Calculated properties

| formula | case | method | remark | thermochemical threshold at 0 K [eV] |
|---|---|---|---|---|
| gas-phase EI fragmentation GeFI3 + e⁻ → [GeI3]⁺ + F + 2e⁻ | - | ωB97M-V//ωB97X-D3(BJ) | not checked against measurements | 12.43 |
| process NbI(g) + e⁻ → Nb⁺(g) + I(g) + 2e⁻ | - | CCSD(T)//ωB97X-D3(BJ) | not checked against measurements; includes a large, rough spin-orbit shift; an atom's spin-orbit lowering may be too small | 9.92 |
| gas-phase dissociative ionization e⁻ + MeOH → CH2OH + H⁺ + 2 e⁻ | parent molecule: methanol | PBE0-D3(BJ)//ωB97X-D3(BJ) | - | 17.54 |
| gas-phase dissociative electron attachment e⁻ + SiCl(OMe) → Si(OMe) + Cl⁻ | - | PBE0-D3(BJ)//ωB97X-D3(BJ) | not checked against measurements | 1.08 |
| gas-phase dissociative ionization e⁻ + TiEtCl2 → TiCl2 + C2H5⁺ + 2 e⁻ | - | ωB97M-V//ωB97X-D3(BJ) | not checked against measurements | 10.30 |
| the gas-phase dissociative electron attachment e⁻ + Si(SiH3)F3 → Si(SiH3)F2⁻ + F | - | B2GP-PLYP-D3(BJ)//ωB97X-D3(BJ) | not checked against measurements | 4.93 |
| electron-impact dissociative attachment of TiH4 gas forming TiH3 and H⁻ | - | B2GP-PLYP-D3(BJ)//ωB97X-D3(BJ) | not checked against measurements | 1.76 |
| gas-phase dissociative ionization e⁻ + CH2FCF2 → CH2=CF2 + F⁺ + 2 e⁻ | parent molecule: 1,1,2-trifluoroethyl radical | PBE0-D3(BJ)//ωB97X-D3(BJ) | not checked against measurements | 19.50 |
| polar dissociation of an isolated AlCl2(AsH3) molecule to AlCl2⁻ and AsH3⁺ by electron impact | - | CCSD(T)//ωB97X-D3(BJ) | not checked against measurements | 7.73 |
| the gas-phase ion-pair formation e⁻ + TiF4(SMe2) → TiF3(SMe2)⁺ + F⁻ + e⁻ | - | PBE0-D3(BJ)//ωB97X-D3(BJ) | not checked against measurements | 8.99 |
| the gas-phase dissociative ionization e⁻ + Rh(NO) → Rh⁺ + NO + 2 e⁻ | - | B2GP-PLYP-D3(BJ)//ωB97X-D3(BJ) | not checked against measurements; an atom's spin-orbit lowering may be too small | 10.69 |
| gas-phase dissociative ionization e⁻ + TiCp2Cl → TiCp2⁺ + Cl + 2 e⁻ | - | ωB97M-V//ωB97X-D3(BJ) | not checked against measurements | 10.06 |
| gas-phase electron-impact dissociative ionization WO2H + e⁻ → H⁺ + WO2 + 2e⁻ | - | ωB97M-V//ωB97X-D3(BJ) | not checked against measurements; spin-contaminated | 16.78 |
| Sb⁻ production from gas-phase SbS by electron attachment with S atom loss | - | CCSD(T)//ωB97X-D3(BJ) | not checked against measurements | 2.49 |
| EI fragmentation MnI(CO) + e⁻ → [CO]⁺ + MnI + 2e⁻ (gas phase) | - | CCSD(T)//ωB97X-D3(BJ) | not checked against measurements; spin-contaminated | 14.40 |
| electron-impact dissociative attachment of CHFBrI gas forming CHBrI and F⁻ | - | PBE0-D3(BJ)//ωB97X-D3(BJ) | not checked against measurements | 1.18 |